First-principles data

| Formula | Space group | Theory | Result |
|---|---|---|---|
| orthorhombic YInGaSn | Pmmm, No. 47 | r2SCAN | 11 component of the elastic stiffness tensor in Voigt notation 114 GPa; 12 component of the elastic stiffness tensor in Voigt notation 42.8 GPa; 13 component of the elastic stiffness tensor in Voigt notation 44.8 GPa; 22 component of the elastic stiffness tensor in Voigt notation 94.9 GPa; 23 component of the elastic stiffness tensor in Voigt notation 55.0 GPa; 33 component of the elastic stiffness tensor in Voigt notation 95.7 GPa |
| tetragonal Dy$_5$Au$_2$Sb | I4/mcm, No. 140 | r2SCAN | worst-axis ρ$_{0λ}$ 29.6 ×10⁻¹⁶ Ω m² |
| tetragonal ScAg$_2$Sb | P4/mmm, No. 123 | r2SCAN | Sb 5p PDOS per atom integrated over occupied states 3.9; band center ε_5p − E$_F$ of occupied Sb states -3.38 eV |
| triclinic AgTi$_4$(PO$_4$)$_6$ | P$\bar{1}$, No. 2 | r2SCAN | depth of the opposite-spin VBM below the overall VBM 0.07 eV; E$_{CBM}$(opposite spin) − E$_{CBM}$ 2.87 eV |
| orthorhombic Nb$_3$Mo$_5$ | Imm2, No. 44 | r2SCAN | imaginary dielectric function ε$_2$ (interband only) at 0.5 eV 77; imaginary dielectric function ε$_2$ (interband only) at 0.75 eV 47; imaginary dielectric function ε$_2$ (interband only) at 1 eV 39; imaginary dielectric function ε$_2$ (interband only) at 1.25 eV 37; imaginary dielectric function ε$_2$ (interband only) at 1.5 eV 33; imaginary dielectric function ε$_2$ (interband only) at 2 eV 28 |
| Rb2TaTe3 | P-1 | r2SCAN+rVV10 | avg. Bader vol. (Rb) 30.8 Å³; avg. Bader vol. (Ta) 19.6 Å³; avg. Bader vol. (Te) 55.3 Å³ |
| trigonal KLiMnBr$_6$ | P312, No. 149 | r2SCAN+U+rVV10 shifted to the HSE06 gap | RI at 589 nm (polarization ⊥ c) 2.36; refractive index for 589 nm light polarised parallel to the c-axis 2.22 |
| monoclinic Nd$_2$SiO$_5$ | P2$_1$/c, No. 14 | r2SCAN | avg. Bader vol. (Nd) 16.3 Å³; avg. Bader vol. (Si) 2.8 Å³; avg. Bader vol. (O) 15.0 Å³ |
| orthorhombic NbCo$_5$ | Cmmm, No. 65 | r2SCAN | Nb 4d partial density of states at the Fermi level per eV per Nb atom 0.34; Co 3d partial density of states at the Fermi level per eV per Co atom 0.59 |
| tetragonal LiScPd$_2$ | P4/mmm, No. 123 | r2SCAN | unscreened Drude ħω_p 5.11 eV; lowest principal unscreened plasma frequency 4.79 eV; lowest volume plasmon energy E$_p$ 9.36 eV; localized surface plasmon resonance quality factor −ε$_1$/ε$_2$ at 633 nm 0.37; solar absorptance α$_s$ (opaque) 38 %; luminous transmittance T$_{lum}$ for a 10 nm thin film 33 % |
| orthorhombic C$_7$H$_7$N$_3$ | Pca2$_1$, No. 29 | r2SCAN+rVV10 | electron density-of-states effective mass 2.0 m0; effective conduction band density of states (300 K) 7.4e+19 per cm³; energy offset of the second conduction band from the first 0.06 eV; m$_h$* 3.8 m0; valence band DOS mass 3.8 m0; valence-band effective DOS at room temperature 1.9e+20 per cm³ |
| Ca4AsBr5 | C2/m | r2SCAN+rVV10 | electron effective mass 0.54 m0 |